Calculated properties

transition-state theory on r2SCAN+rVV10 gives the reaction Ge-O + HF → Ge-F + H-O of one molecule with one Ge-O bond in amorphous-phase GeO$_{2}$ (at one 1.76 Å bond picked as typical, with the attacked Ge bonded to O at 1.75, O at 1.76, O at 1.77 and O at 1.77 Å, and the leaving O to 2 Ge at an angle of 126° to the bond) (remark: not checked against measurements; a learned potential made the glass; the attacked bond doesn't fully break; no tunnelling or back reaction) a log₁₀(k$_{0}$/s⁻¹) at 25 °C, with the zero-point term absorbed into the prefactor k$_{0}$ of 13.6, a log10 of the reaction rate constant k in s⁻¹ at 400 °C, starting from the molecular precursor state beside the bond of 5.4, a log10(r/s⁻¹) for the per-bond rate r at 400 °C and an equilibrium gas pressure of 1 bar of 2.5, a log₁₀(k$_{0}$/s⁻¹) at 400 °C, with the zero-point term absorbed into the prefactor k$_{0}$ of 13.0, a log10 of the reaction rate constant k in s⁻¹ at 900 °C, starting from the molecular precursor state beside the bond of 8.4 and a log10(r/s⁻¹) for the per-bond rate r at 900 °C and an equilibrium gas pressure of 1 bar of 3.8.
transition-state theory on r2SCAN+rVV10 gives the reaction Si-O + HCl → Si-Cl + H-O of one molecule with one Si-O bond in low-k organosilicate glass (SiCOH) with a 1:1 CH3:Si ratio (Si$_{22}$C$_{22}$O$_{33}$H$_{66}$ supercell) (at one 1.64 Å bond picked for a low transition state, with the attacked Si bonded to O at 1.62, O at 1.64, O at 1.65 and C at 1.84 Å, and the leaving O to 2 Si at an angle of 127° to the bond) (remark: not checked against measurements; the glass is a bond-switching model; rough, as the saddle's unstable mode wasn't resolved; no tunnelling or back reaction) a log₁₀(k$_{0}$/s⁻¹) at 25 °C, with the zero-point term absorbed into the prefactor k$_{0}$ of 10.7, a log10 of the reaction rate constant k in s⁻¹ at 400 °C, starting from the molecular precursor state beside the bond of 1.6, a log10(r/s⁻¹) for the per-bond rate r at 400 °C and an equilibrium gas pressure of 1 bar of -1.8, a log₁₀(k$_{0}$/s⁻¹) at 400 °C, with the zero-point term absorbed into the prefactor k$_{0}$ of 11.3, a log10 of the reaction rate constant k in s⁻¹ at 900 °C, starting from the molecular precursor state beside the bond of 5.9 and a log10(r/s⁻¹) for the per-bond rate r at 900 °C and an equilibrium gas pressure of 1 bar of 1.3.
transition-state theory on r2SCAN+rVV10 predicts that the reaction Si-O + HF → Si-F + H-O of one molecule with one Si-O bond in amorphous Si2N2O (at one 1.61 Å bond picked as typical, with the attacked Si bonded to 3 O and 1 N, and the leaving O to 2 Si at an angle of 122° to the bond) (remark: not checked against measurements; a learned potential made the glass; other bonds change too; the highest of 2 saddles; the attacked bond doesn't fully break; no tunnelling or back reaction) has a log₁₀(k$_{0}$/s⁻¹) at 25 °C, with the zero-point term absorbed into the prefactor k$_{0}$ of 13.5, a log10 of the reaction rate constant k in s⁻¹ at 400 °C, starting from the molecular precursor state beside the bond of -0.1, a log10(r/s⁻¹) for the per-bond rate r at 400 °C and an equilibrium gas pressure of 1 bar of -4.7, a log₁₀(k$_{0}$/s⁻¹) at 400 °C, with the zero-point term absorbed into the prefactor k$_{0}$ of 12.9, a log10 of the reaction rate constant k in s⁻¹ at 900 °C, starting from the molecular precursor state beside the bond of 5.2 and a log10(r/s⁻¹) for the per-bond rate r at 900 °C and an equilibrium gas pressure of 1 bar of -0.5.
transition-state theory on r2SCAN+rVV10 predicts that the reaction Al-O + H2S → Al-SH + H-O of one molecule with one Al-O bond in amorphous Al2O3 (at one 1.75 Å bond picked as typical, with the attacked Al bonded to 4 O, and the leaving O to 3 Al at angles of 123° and 132° to the bond) (remark: not checked against measurements; a learned potential made the glass; other bonds change too; includes the molecule's move from another atom, where it may react more easily; the attacked bond doesn't fully break; no tunnelling or back reaction) has a log₁₀(k$_{0}$/s⁻¹) at 25 °C, with the zero-point term absorbed into the prefactor k$_{0}$ of 13.0, a log₁₀(k$_{0}$/s⁻¹) at 400 °C, with the zero-point term absorbed into the prefactor k$_{0}$ of 13.1 and a log₁₀(k$_{0}$/s⁻¹) at 900 °C, with the zero-point term absorbed into the prefactor k$_{0}$ of 13.2.
transition-state theory on r2SCAN+rVV10 gives the reaction Si-O + NH3 → Si-NH2 + H-O of one molecule with one Si-O bond in low-k organosilicate glass (SiCOH) with a 1:3 CH3:Si ratio (Si$_{30}$C$_{10}$O$_{55}$H$_{30}$ supercell) (one representative site, d(Si–O) = 1.62 Å, ∠Si–O–Si = 137°, attacked Si bound to 4 O, leaving O to 2 Si) (remark: not checked against measurements; the glass is a bond-switching model; no tunnelling or back reaction) a log₁₀(k$_{0}$/s⁻¹) at 25 °C, with the zero-point term absorbed into the prefactor k$_{0}$ of 12.7, a log10 of the reaction rate constant k in s⁻¹ at 400 °C, starting from the molecular precursor state beside the bond of -2.4, a log10(r/s⁻¹) for the per-bond rate r at 400 °C and an equilibrium gas pressure of 1 bar of -7.3, a log₁₀(k$_{0}$/s⁻¹) at 400 °C, with the zero-point term absorbed into the prefactor k$_{0}$ of 11.9, a log10 of the reaction rate constant k in s⁻¹ at 900 °C, starting from the molecular precursor state beside the bond of 3.4 and a log10(r/s⁻¹) for the per-bond rate r at 900 °C and an equilibrium gas pressure of 1 bar of -2.0.
transition-state theory on r2SCAN+rVV10 predicts that the reaction B-O + H2 → B-H + H-O of one molecule with one B-O bond in Si$_{28}$B$_{6}$P$_{4}$O$_{75}$ model of BPSG with three B and two P for every 14 Si (single site picked for low TS energy, d(B–O) = 1.37 Å, attacked B coordination 3 O, leaving O coordination 1 B + 1 Si, ∠B–O–Si = 129°) (remark: not checked against measurements; the glass is a bond-switching model; the highest of 2 saddles; no tunnelling or back reaction) has a log₁₀(k$_{0}$/s⁻¹) at 25 °C, with the zero-point term absorbed into the prefactor k$_{0}$ of 12.9, a log10 of the reaction rate constant k in s⁻¹ at 400 °C, starting from the molecular precursor state beside the bond of 2.2, a log10(r/s⁻¹) for the per-bond rate r at 400 °C and an equilibrium gas pressure of 1 bar of -7.2, a log₁₀(k$_{0}$/s⁻¹) at 400 °C, with the zero-point term absorbed into the prefactor k$_{0}$ of 12.4, a log10 of the reaction rate constant k in s⁻¹ at 900 °C, starting from the molecular precursor state beside the bond of 6.3 and a log10(r/s⁻¹) for the per-bond rate r at 900 °C and an equilibrium gas pressure of 1 bar of -1.4.
transition-state theory on r2SCAN+rVV10 predicts that the reaction Si-CH3 + HBr → Si-Br + CH4 of one molecule with one Si-CH3 bond in organosilica glass (SiCOH) with Si:CH3 = 3:2 (model composition Si$_{27}$C$_{18}$O$_{45}$H$_{54}$) (single site chosen for a low-energy transition state: bond length 1.83 Å, Si under attack with 3 O and 1 C neighbors, departing C with 3 H and 1 Si neighbors and angles to the bond of 110°, 110° and 113°) (remark: not checked against measurements; the glass is a bond-switching model; no tunnelling or back reaction) has a log₁₀(k$_{0}$/s⁻¹) at 25 °C, with the zero-point term absorbed into the prefactor k$_{0}$ of 11.8, a log10 of the reaction rate constant k in s⁻¹ at 400 °C, starting from the molecular precursor state beside the bond of 0.8, a log10(r/s⁻¹) for the per-bond rate r at 400 °C and an equilibrium gas pressure of 1 bar of -4.1, a log₁₀(k$_{0}$/s⁻¹) at 400 °C, with the zero-point term absorbed into the prefactor k$_{0}$ of 12.3, a log10 of the reaction rate constant k in s⁻¹ at 900 °C, starting from the molecular precursor state beside the bond of 5.8 and a log10(r/s⁻¹) for the per-bond rate r at 900 °C and an equilibrium gas pressure of 1 bar of 0.2.
transition-state theory on r2SCAN+rVV10 gives the reaction Si-H + HCl → Si-Cl + H2 of one molecule with one Si-H bond in hydrogenated amorphous silicon carbide (a-SiC:H, 42 at.% H, Si$_{40}$C$_{44}$H$_{60}$ cell) (attack at Si bearing 1 H and 3 C, leaving H attached to 1 Si, one 1.51 Å bond chosen as representative) (remark: not checked against measurements; the glass is a bond-switching model; no tunnelling or back reaction) a log₁₀(k$_{0}$/s⁻¹) at 25 °C, with the zero-point term absorbed into the prefactor k$_{0}$ of 12.2, a log10 of the reaction rate constant k in s⁻¹ at 400 °C, starting from the molecular precursor state beside the bond of 0.7, a log10(r/s⁻¹) for the per-bond rate r at 400 °C and an equilibrium gas pressure of 1 bar of -7.2, a log₁₀(k$_{0}$/s⁻¹) at 400 °C, with the zero-point term absorbed into the prefactor k$_{0}$ of 12.4, a log10 of the reaction rate constant k in s⁻¹ at 900 °C, starting from the molecular precursor state beside the bond of 5.8 and a log10(r/s⁻¹) for the per-bond rate r at 900 °C and an equilibrium gas pressure of 1 bar of -1.7.
transition-state theory on r2SCAN+rVV10 gives the reaction Si-CH3 + NH3 → Si-NH2 + CH4 of one molecule with one Si-CH3 bond in amorphous SiCN:H with a hydrogen content of 39 at.% (simulation cell Si$_{36}$N$_{22}$C$_{28}$H$_{54}$) (one typical bond, r = 1.87 Å, θ(Si–C–X) = 105°/113°/116°, nearest neighbors of attacked Si: 1 N and 3 C, of leaving C: 3 H and 1 Si) (remark: not checked against measurements; the glass is a bond-switching model; no tunnelling or back reaction) a log₁₀(k$_{0}$/s⁻¹) at 900 °C, with the zero-point term absorbed into the prefactor k$_{0}$ of 14.3.
transition-state theory on r2SCAN+rVV10 predicts that the reaction Si-O + H2S → Si-SH + H-O of one molecule with one Si-O bond in amorphous-phase SiO$_{2}$ (for one 1.64 Å Si–O bond selected for low product energy, attacked Si coordinated by 4 O, leaving O by 2 Si, Si–O–Si angle 128°) (remark: not checked against measurements; a learned potential made the glass; no tunnelling or back reaction) has a log₁₀(k$_{0}$/s⁻¹) at 900 °C, with the zero-point term absorbed into the prefactor k$_{0}$ of 12.4.
transition-state theory on r2SCAN+rVV10 predicts that the reaction Si-C + HF → Si-F + H-C of one molecule with one Si-C bond in amorphous Si-O-C network in which 9% of the atoms are C and none are H (model stoichiometry Si$_{42}$C$_{10}$O$_{64}$) (at a 1.89 Å scissile bond chosen as representative, where the attacked silicon has 3 O and 1 C ligands and the leaving carbon binds 4 Si, its other bonds at 107°, 114° and 117° to this one) (remark: not checked against measurements; the glass is a bond-switching model; no tunnelling or back reaction) has a log₁₀(k$_{0}$/s⁻¹) at 25 °C, with the zero-point term absorbed into the prefactor k$_{0}$ of 14.3, a log10 of the reaction rate constant k in s⁻¹ at 400 °C, starting from the molecular precursor state beside the bond of -4.0, a log10(r/s⁻¹) for the per-bond rate r at 400 °C and an equilibrium gas pressure of 1 bar of -8.3, a log₁₀(k$_{0}$/s⁻¹) at 400 °C, with the zero-point term absorbed into the prefactor k$_{0}$ of 13.4, a log10 of the reaction rate constant k in s⁻¹ at 900 °C, starting from the molecular precursor state beside the bond of 3.1 and a log10(r/s⁻¹) for the per-bond rate r at 900 °C and an equilibrium gas pressure of 1 bar of -2.4.
transition-state theory on r2SCAN+rVV10 predicts that the reaction Si-F + NH3 → Si-NH2 + HF of one molecule with one Si-F bond in fluorinated silica glass (SiOF) at 7 at.% F (simulated as Si$_{36}$F$_{8}$O$_{68}$) (one representative site, reacting bond 1.58 Å, attacked Si coordinated by F (1.58 Å) and 3 O (1.61, 1.61, 1.61 Å), leaving F by 1 Si) (remark: not checked against measurements; the glass is a bond-switching model; no tunnelling or back reaction) has a log₁₀(k$_{0}$/s⁻¹) at 25 °C, with the zero-point term absorbed into the prefactor k$_{0}$ of 14.3, a log10 of the reaction rate constant k in s⁻¹ at 400 °C, starting from the molecular precursor state beside the bond of 3.4, a log10(r/s⁻¹) for the per-bond rate r at 400 °C and an equilibrium gas pressure of 1 bar of -0.8, a log₁₀(k$_{0}$/s⁻¹) at 400 °C, with the zero-point term absorbed into the prefactor k$_{0}$ of 13.4, a log10 of the reaction rate constant k in s⁻¹ at 900 °C, starting from the molecular precursor state beside the bond of 7.4 and a log10(r/s⁻¹) for the per-bond rate r at 900 °C and an equilibrium gas pressure of 1 bar of 1.9.
transition-state theory on r2SCAN+rVV10 predicts that the reaction Si-C + H2O → Si-OH + H-C of one molecule with one Si-C bond in amorphous Si$_{40}$O$_{40}$N$_{18}$C$_{10}$H$_{14}$ cell representing SiOCN with 11 at.% H (Si–C scission at a site chosen as representative, 1.88 Å bond, target Si bound to 2 O, 1 N and 1 C, leaving-group C to 2 H and 2 Si at 106°, 106° and 129° to the cleaved bond) (remark: not checked against measurements; the glass is a bond-switching model; no tunnelling or back reaction) has a log₁₀(k$_{0}$/s⁻¹) at 25 °C, with the zero-point term absorbed into the prefactor k$_{0}$ of 13.7, a log10 of the reaction rate constant k in s⁻¹ at 400 °C, starting from the molecular precursor state beside the bond of -3.1, a log10(r/s⁻¹) for the per-bond rate r at 400 °C and an equilibrium gas pressure of 1 bar of -7.3, a log₁₀(k$_{0}$/s⁻¹) at 400 °C, with the zero-point term absorbed into the prefactor k$_{0}$ of 12.4, a log10 of the reaction rate constant k in s⁻¹ at 900 °C, starting from the molecular precursor state beside the bond of 3.1 and a log10(r/s⁻¹) for the per-bond rate r at 900 °C and an equilibrium gas pressure of 1 bar of -2.0.
transition-state theory on r2SCAN+rVV10 gives the reaction Si-N + NH3 → Si-NH2 + H-N of one molecule with one Si-N bond in silicon-rich hydrogenated amorphous silicon nitride (SiN:H) with 13% H (modelled as Si52N56H16) (at one 1.83 Å bond picked for a low product, with the attacked Si bonded to 3 N and 1 Si, and the leaving N to 3 Si at angles of 114° and 125° to the bond) (remark: not checked against measurements; the glass is a bond-switching model; no tunnelling or back reaction) a log₁₀(k$_{0}$/s⁻¹) at 900 °C, with the zero-point term absorbed into the prefactor k$_{0}$ of 13.1.
transition-state theory on r2SCAN+rVV10 gives the reaction Ti-O + NH3 → Ti-NH2 + H-O of one molecule with one Ti-O bond in amorphous TiO2 (at one 1.82 Å bond picked as typical, with the attacked Ti bonded to 5 O, and the leaving O to 2 Ti at an angle of 146° to the bond) (remark: not checked against measurements; a learned potential made the glass; other bonds change too; the attacked bond doesn't fully break; no tunnelling or back reaction) a log₁₀(k$_{0}$/s⁻¹) at 25 °C, with the zero-point term absorbed into the prefactor k$_{0}$ of 15.1, a log₁₀(k$_{0}$/s⁻¹) at 400 °C, with the zero-point term absorbed into the prefactor k$_{0}$ of 13.8 and a log₁₀(k$_{0}$/s⁻¹) at 900 °C, with the zero-point term absorbed into the prefactor k$_{0}$ of 13.5.
transition-state theory on r2SCAN+rVV10 gives the reaction Si-O + H2O → Si-OH + H-O of one molecule with one Si-O bond in PSG with a cation fraction P/(P + Si) of 1/9 (model Si$_{32}$P$_{4}$O$_{74}$) (local geometry of one site selected for a low transition state: Si–O 1.63 Å, Si–O–Si 126°, 4 O nearest neighbours at the attacked Si, 2 Si at the leaving O) (remark: not checked against measurements; the glass is a bond-switching model; no tunnelling or back reaction) a log₁₀(k$_{0}$/s⁻¹) at 25 °C, with the zero-point term absorbed into the prefactor k$_{0}$ of 11.8, a log10 of the reaction rate constant k in s⁻¹ at 400 °C, starting from the molecular precursor state beside the bond of 5.5, a log10(r/s⁻¹) for the per-bond rate r at 400 °C and an equilibrium gas pressure of 1 bar of 2.6, a log₁₀(k$_{0}$/s⁻¹) at 400 °C, with the zero-point term absorbed into the prefactor k$_{0}$ of 10.8, a log10 of the reaction rate constant k in s⁻¹ at 900 °C, starting from the molecular precursor state beside the bond of 7.4 and a log10(r/s⁻¹) for the per-bond rate r at 900 °C and an equilibrium gas pressure of 1 bar of 3.7.
transition-state theory on r2SCAN+rVV10 gives the reaction Si-O + H2O → Si-OH + H-O of one molecule with one Si-O bond in amorphous-phase MgSiO$_{3}$ (single site chosen for a low-energy product: bond length 1.71 Å, Si under attack bound to 4 O, departing O bound to 2 Si and 1 Mg with angles of 112° and 112° to that bond) (remark: not checked against measurements; a learned potential made the glass; other bonds change too; includes the molecule's move from another atom, where it may react more easily; no tunnelling or back reaction) a log₁₀(k$_{0}$/s⁻¹) at 25 °C, with the zero-point term absorbed into the prefactor k$_{0}$ of 14.5, a log₁₀(k$_{0}$/s⁻¹) at 400 °C, with the zero-point term absorbed into the prefactor k$_{0}$ of 13.9 and a log₁₀(k$_{0}$/s⁻¹) at 900 °C, with the zero-point term absorbed into the prefactor k$_{0}$ of 13.7.
transition-state theory on r2SCAN+rVV10 gives the reaction Si-OH + HCl → Si-Cl + H2O of one molecule with one Si-OH bond in non-crystalline SiO$_{2}$ with 1 mol of OH per 6 mol of Si (simulation cell Si$_{36}$O$_{75}$H$_{6}$) (for a representative 1.62 Å bond between the Si under attack (bound to 4 O) and the leaving-group O (bound to 1 H and 1 Si, bond angle 114°)) (remark: not checked against measurements; the glass is a bond-switching model; the highest of 2 saddles; no tunnelling or back reaction) a log₁₀(k$_{0}$/s⁻¹) at 25 °C, with the zero-point term absorbed into the prefactor k$_{0}$ of 10.8, a log10 of the reaction rate constant k in s⁻¹ at 400 °C, starting from the molecular precursor state beside the bond of 1.2, a log10(r/s⁻¹) for the per-bond rate r at 400 °C and an equilibrium gas pressure of 1 bar of -2.7, a log₁₀(k$_{0}$/s⁻¹) at 400 °C, with the zero-point term absorbed into the prefactor k$_{0}$ of 11.7, a log10 of the reaction rate constant k in s⁻¹ at 900 °C, starting from the molecular precursor state beside the bond of 6.0 and a log10(r/s⁻¹) for the per-bond rate r at 900 °C and an equilibrium gas pressure of 1 bar of 0.7.
transition-state theory on r2SCAN+rVV10 gives the reaction Si-O + HF → Si-F + H-O of one molecule with one Si-O bond in a-SiO_x with x = 1.75 (simulation cell: Si$_{40}$O$_{70}$) (for one 1.63 Å Si–O bond selected for low product energy, attacked Si coordinated by 4 O, leaving O by 2 Si, Si–O–Si angle 139°) (remark: not checked against measurements; the glass is a bond-switching model; no tunnelling or back reaction) a log₁₀(k$_{0}$/s⁻¹) at 25 °C, with the zero-point term absorbed into the prefactor k$_{0}$ of 13.0, a log10 of the reaction rate constant k in s⁻¹ at 400 °C, starting from the molecular precursor state beside the bond of 3.2, a log10(r/s⁻¹) for the per-bond rate r at 400 °C and an equilibrium gas pressure of 1 bar of -0.1, a log₁₀(k$_{0}$/s⁻¹) at 400 °C, with the zero-point term absorbed into the prefactor k$_{0}$ of 12.2, a log10 of the reaction rate constant k in s⁻¹ at 900 °C, starting from the molecular precursor state beside the bond of 6.7 and a log10(r/s⁻¹) for the per-bond rate r at 900 °C and an equilibrium gas pressure of 1 bar of 2.3.
transition-state theory on r2SCAN+rVV10 predicts that the reaction Si-O + H2O → Si-OH + H-O of one molecule with one Si-O bond in amorphous-phase Si$_{4}$O$_{5}$N$_{2}$ (at one 1.67 Å bond selected for a low product energy, attacked Si coordinated by 3 O and 1 N, leaving O by 2 Si, Si–O–Si angle 91°) (remark: not checked against measurements; a learned potential made the glass; the highest of 3 saddles; rough, as the saddle's unstable mode wasn't resolved; no tunnelling or back reaction) has a log₁₀(k$_{0}$/s⁻¹) at 25 °C, with the zero-point term absorbed into the prefactor k$_{0}$ of 11.8, a log10 of the reaction rate constant k in s⁻¹ at 400 °C, starting from the molecular precursor state beside the bond of 3.2, a log10(r/s⁻¹) for the per-bond rate r at 400 °C and an equilibrium gas pressure of 1 bar of 0.5, a log₁₀(k$_{0}$/s⁻¹) at 400 °C, with the zero-point term absorbed into the prefactor k$_{0}$ of 11.6, a log10 of the reaction rate constant k in s⁻¹ at 900 °C, starting from the molecular precursor state beside the bond of 6.7 and a log10(r/s⁻¹) for the per-bond rate r at 900 °C and an equilibrium gas pressure of 1 bar of 2.2.
transition-state theory on r2SCAN+rVV10 gives the reaction Si-O + NH3 → Si-NH2 + H-O of one molecule with one Si-O bond in amorphous organosilicate dielectric (SiCOH) with a CH$_{2}$ bridge fraction of 0.25 (model composition Si$_{32}$C$_{16}$O$_{48}$H$_{32}$) (at a typical Si–O–Si linkage of 131°, breaking bond 1.64 Å, target Si bonded to 2 O and 2 C, leaving O to 2 Si) (remark: not checked against measurements; the glass is a bond-switching model; rough, as the saddle's unstable mode wasn't resolved; no tunnelling or back reaction) a log₁₀(k$_{0}$/s⁻¹) at 900 °C, with the zero-point term absorbed into the prefactor k$_{0}$ of 11.4.
transition-state theory on r2SCAN+rVV10 predicts that the reaction Ta-N + H2O → Ta-OH + H-N of one molecule with one Ta-N bond in amorphous-phase Ta$_{3}$N$_{5}$ (breaking one 2.06 Å bond, chosen for its low saddle-point energy, between an attacked Ta with 6 N ligands and a leaving N linking 3 Ta at 103° and 119° to the bond) (remark: not checked against measurements; a learned potential made the glass; other bonds change too; includes the molecule's move from another atom, where it may react more easily; the attacked bond doesn't fully break; no tunnelling or back reaction) has a log₁₀(k$_{0}$/s⁻¹) at 25 °C, with the zero-point term absorbed into the prefactor k$_{0}$ of 14.8, a log₁₀(k$_{0}$/s⁻¹) at 400 °C, with the zero-point term absorbed into the prefactor k$_{0}$ of 13.9 and a log₁₀(k$_{0}$/s⁻¹) at 900 °C, with the zero-point term absorbed into the prefactor k$_{0}$ of 13.7.
transition-state theory on r2SCAN+rVV10 gives the reaction Si-N + H2O → Si-OH + H-N of one molecule with one Si-N bond in amorphous-phase Hf$_{2}$Si$_{2}$O$_{5}$N$_{2}$ (one typical site, r(Si–N) = 1.69 Å, CN of attacked Si = 2 O + 2 N, CN of leaving N = 3 Si, θ(Si–N–Si) = 120°, 151° from the reacting bond) (remark: not checked against measurements; a learned potential made the glass; other bonds change too; includes the molecule's move from another atom, where it may react more easily; the attacked bond doesn't fully break; no tunnelling or back reaction) a log₁₀(k$_{0}$/s⁻¹) at 25 °C, with the zero-point term absorbed into the prefactor k$_{0}$ of 13.5, a log₁₀(k$_{0}$/s⁻¹) at 400 °C, with the zero-point term absorbed into the prefactor k$_{0}$ of 12.9 and a log₁₀(k$_{0}$/s⁻¹) at 900 °C, with the zero-point term absorbed into the prefactor k$_{0}$ of 12.7.
transition-state theory on r2SCAN+rVV10 gives the reaction Si-O + HF → Si-F + H-O of one molecule with one Si-O bond in amorphous-phase Al$_{2}$SiO$_{5}$ (local environment of one typical 1.7 Å bond: 4 O around the attacked Si, 2 Si and 1 Al around the leaving O, whose remaining bonds make 92° and 139° with that bond) (remark: not checked against measurements; a learned potential made the glass; other bonds change too; includes the molecule's move from another atom, where it may react more easily; no tunnelling or back reaction) a log₁₀(k$_{0}$/s⁻¹) at 25 °C, with the zero-point term absorbed into the prefactor k$_{0}$ of 13.9, a log₁₀(k$_{0}$/s⁻¹) at 400 °C, with the zero-point term absorbed into the prefactor k$_{0}$ of 13.5 and a log₁₀(k$_{0}$/s⁻¹) at 900 °C, with the zero-point term absorbed into the prefactor k$_{0}$ of 13.4.